Simulation summary

## second intermediate in the aqueous cleavage of the Si-O bond of SiF3-OSn(OH)3 (a cluster model of a silicate of Sn) by OH⁻, 3 further explicit waters, etchant at 1 mol/L, associative path; at this point: adduct
B3LYP-D4/C-PCM results
length of the Si–O bond to the leaving group: 1.817 angstrom

## the second transition state in the aqueous cleavage of the Si-O bond of Si(OH)3-OB(OH)3⁻ (a cluster model of borosilicate glass) by H2PO4⁻, 3 further explicit waters, etchant at 1 mol/L, associative path; at this point: Si-O breaks
B3LYP-D4/C-PCM results
remark: continuum solvation is poor at so high a charge
length of the Si–O bond to the leaving group: 2.286 angstrom
magnitude of the imaginary wavenumber: 110 cm^-1

## third transition state in the aqueous cleavage of the Si-O bond of SiF3-OSn(OH)3 (a cluster model of a silicate of Sn) by F⁻, 3 further explicit waters, etchant at 1 mol/L, associative path; at this point: Si-O forms
B3LYP-D4/C-PCM results
length of the Si–O bond to the leaving group: 1.711 angstrom
magnitude of the imaginary wavenumber: 89 cm^-1
incipient Si–O bond length: 2.995 angstrom
angle between the incoming and leaving groups at the reaction center: 73 deg

## the first transition state in the aqueous cleavage of the Si-O bond of Si(OH)3-OSi(NH2)3 (a cluster model of silicon oxynitride) by F⁻, 3 further explicit waters, etchant at 1 mol/L, associative path; at this point: Si-F forms
B3LYP-D4/C-PCM results
length of the Si–O bond to the leaving group: 1.630 angstrom
magnitude of the imaginary wavenumber: 177 cm^-1
incipient Si–F bond length: 2.177 angstrom
angle between the incoming and leaving groups at the reaction center: 85 deg

## the second intermediate in the aqueous cleavage of the Si-O bond of Si(OH)3-OB(OH)2 (a cluster model of borosilicate glass) by HF2⁻ with NH4⁺, 3 further explicit waters, etchant at 1 mol/L, its parts already together, associative path; at this point: adduct
B3LYP-D4/C-PCM results
length of the Si–O bond to the leaving group: 1.983 angstrom
internuclear separation R(Si–F) of the new bond: 1.677 angstrom
bond angle between the newly attached and departing groups: 179 deg

## third transition state in the aqueous cleavage of the Si-O bond of SiF3-OAl(OH)3⁻ (a cluster model of a silicate of Al) by acid hydrolysis with H3O⁺, 3 further explicit waters, etchant at 1 mol/L, associative path; at this point: Si-O breaks
B3LYP-D4/C-PCM results
length of the Si–O bond to the leaving group: 2.829 angstrom
magnitude of the imaginary wavenumber: 35 cm^-1

## first transition state in the aqueous cleavage of the Si-O bond of Si(NH2)(OH)2-OSiH3 (a cluster model of silicon oxynitride) by two HF, 3 further explicit waters, etchant at 1 mol/L, its parts already together, associative path; at this point: Si-F forms and 2 H transfers
B3LYP-D4/C-PCM results
length of the Si–O bond to the leaving group: 1.619 angstrom
magnitude of the imaginary wavenumber: 211 cm^-1
incipient Si–F bond length: 2.334 angstrom
angle between the incoming and leaving groups at the reaction center: 82 deg

## first transition state (TS1) along the pathway by which H3PO4 breaks the Si–O bond of Si(OSiH3)F2-OSiH3 (a cluster representing SiO2) in water, 6 further explicit waters, etchant at 1 mol/L, associative path; at this point: Si-O forms and 2 H transfers
B3LYP-D4/C-PCM results
length of the Si–O bond to the leaving group: 1.627 angstrom
magnitude of the imaginary wavenumber: 141 cm^-1
incipient Si–O bond length: 2.278 angstrom
angle between the incoming and leaving groups at the reaction center: 81 deg